With HSE06, we obtain for F occupying the oxygen site in amorphous 3:1:1 In-Ga-Zn oxide (O site, d(In–O) = 2.09, 2.12, 2.15 Å in the defect-free cell) (remark: a learned potential made the glass; not checked against measurements; one site in one model) a reaction energy ΔE for V_O (charge +2) + ½F2 → filled site (charge +1) with EF at the conduction band minimum (negative if favourable) of -4.27 eV.
Calculations on the F_O defect in a-In-Zn-O (In/Zn = 1/1) (O site originally coordinated by Zn (1.93 Å) and three In (2.11, 2.13 and 2.62 Å)) with r²SCAN (remark: a learned potential made the glass; not checked against measurements; one site in one model) yield a reaction energy ΔE for V_O (charge 0) + ½F2 → filled site (charge +1) with EF at the conduction band minimum (negative if favourable) of -4.67 eV and a reaction energy ΔE for V_O (charge +2) + ½F2 → filled site (charge +1) with EF at the conduction band minimum (negative if favourable) of -4.35 eV.
Calculations on N on O's site in amorphous In-Ga-Zn oxide (In:Ga:Zn = 1:1:2) (at an O site originally bonded to Ga at 1.92 Å, Zn at 1.94 Å, Zn at 2.03 Å, In at 2.20 Å) with HSE06 (remark: a learned potential made the glass; not checked against measurements, and a related check on crystals missed; one site in one model) yield a reaction energy ΔE for V_O (charge 0) + ½N2 → filled site (charge -1) with EF at the conduction band minimum (negative if favourable) of 0.03 eV and a reaction energy ΔE for V_O (charge +2) + ½N2 → filled site (charge -1) with EF at the conduction band minimum (negative if favourable) of 0.04 eV.
Calculations on chlorine substituting for oxygen in amorphous InGaZnO4 generated with a cooling rate of 270 K/ps (O site with d(O–Ga) = 1.82 Å and d(O–In) = 2.14, 2.32 Å in the defect-free cell) with DD-PBE0 (remark: a learned potential made the glass; not checked against measurements; one site in one model; includes a lasting rearrangement of the glass) yield a reaction energy ΔE for V_O (charge 0) + ½Cl2 → filled site (charge +1) with EF at the conduction band minimum (negative if favourable) of -1.32 eV and a reaction energy ΔE for V_O (charge +2) + ½Cl2 → filled site (charge +1) with EF at the conduction band minimum (negative if favourable) of -2.04 eV.
Calculations on the F_O defect in a-Ga-Zn-O (Ga/Zn = 1/1) (3-fold O site, pre-defect distances 1.80/1.83 Å to Ga and 1.95 Å to Zn) with DD-PBE0 (remark: a learned potential made the glass; not checked against measurements; one site in one model) yield a reaction energy ΔE for V_O (charge 0) + ½F2 → filled site (charge +1) with EF at the conduction band minimum (negative if favourable) of -3.30 eV and a reaction energy ΔE for V_O (charge +2) + ½F2 → filled site (charge +1) with EF at the conduction band minimum (negative if favourable) of -5.72 eV.
Calculations on N occupying the oxygen site in amorphous 3:1:2 In-Ga-Zn oxide (O site, d(In–O) = 2.03, 2.05, 2.08 Å in the defect-free cell) with HISS (remark: a learned potential made the glass; not checked against measurements, and a related check on crystals missed; one site in one model) yield a reaction energy ΔE for V_O (charge 0) + ½N2 → filled site (charge -1) with EF at the conduction band minimum (negative if favourable) of 0.54 eV and a reaction energy ΔE for V_O (charge +2) + ½N2 → filled site (charge -1) with EF at the conduction band minimum (negative if favourable) of -1.10 eV.
With HSE06 (relaxed in HSE06), we obtain for the F_O defect in a-Ga-Zn-O (Ga/Zn = 1/5) (O site originally coordinated by Ga (1.82 Å) and three Zn (1.94, 2.07 and 2.11 Å)) (remark: a learned potential made the glass; not checked against measurements; one site in one model) a reaction energy ΔE for V_O (charge 0) + ½F2 → filled site (charge +1) with EF at the conduction band minimum (negative if favourable) of -3.79 eV and a reaction energy ΔE for V_O (charge +2) + ½F2 → filled site (charge +1) with EF at the conduction band minimum (negative if favourable) of -4.68 eV.
With r²SCAN, we obtain for the Cl_O defect in a-In-Zn-O (In/Zn = 5/1) (O site, d(In–O) = 2.04, 2.11, 2.15 Å in the defect-free cell) (remark: a learned potential made the glass; not checked against measurements; one site in one model) a reaction energy ΔE for V_O (charge 0) + ½Cl2 → filled site (charge +1) with EF at the conduction band minimum (negative if favourable) of -2.69 eV and a reaction energy ΔE for V_O (charge +2) + ½Cl2 → filled site (charge +1) with EF at the conduction band minimum (negative if favourable) of -1.64 eV.